Crystal, Functional, Remark, Result
Ru(CH2CHCHCH2) on the (0001) surface of ruthenium, optB88-vdW//rev-vdW-DF2, the same calculation in rev-vdW-DF2 missed its lab check, formation energy referenced to solid Ru and gas-phase CH4 and H2 3.83 eV
CH3C(CH)CH on the (321) surface of molybdenum, r2SCAN+rVV10//rev-vdW-DF2, the same calculation in rev-vdW-DF2 missed its lab check, "E_f (vs. CH4(g), H2(g)) 2.26 eV"